DFT results

At the RPBE//rev-vdW-DF2 level, splitting of CH2NH* into co-products CH2* and NH* on the (10-15) face of ruthenium (remark: not checked against measurements) shows a reaction energy E_rxn, non-interacting separate adsorbates of -0.18 eV.
According to LDA, Ca-doped SrTiO3 perovskite (5 Ca replacing Sr per 8 f.u.) (a single unstressed quasi-random cell) (remark: not checked against measurements; the perovskite cell's tilts and polarity may come from its cation order) has a total energy minus the combined energy of 0.375 SrTiO3 and 0.625 CaTiO3, each in the perovskite structure of 67.0 meV per formula unit.
According to a collision-limit estimate on ωB97M(2)//PBE0-D3(BJ), the gas-phase reaction Si(OtBu)4 → Si(OtBu)3 + OtBu (remark: not checked against measurements) has a common logarithm of an upper bound on the high-pressure-limit rate constant in s⁻¹ at 200 °C of -37.4, a common logarithm of an upper bound on the high-pressure-limit rate constant in s⁻¹ at 300 °C of -27.0 and a common logarithm of an upper bound on the high-pressure-limit rate constant in s⁻¹ at 400 °C of -19.8.
According to ωB97M-V/SMD//B3LYP-D4, the intermediate in the aqueous cleavage of the Si-O bond of Si(CH3)-O at a corner of the cage Si4O6, whose other corners bear H (a cluster model of a low-k organosilicate) by HF2⁻ (3 further explicit waters, etchant at 1 mol/L, associative path; at this point: adduct) has a Wiberg bond order (WBO) of the silicon–oxygen bond to the leaving group of 0.61, a charge of the central Si in Knizia's intrinsic atomic orbital scheme of 1.78 e, a charge of the departing O atom in the intrinsic atomic orbital basis of -0.99 e and a Wiberg bond index of the newly formed Si–F bond of 0.45.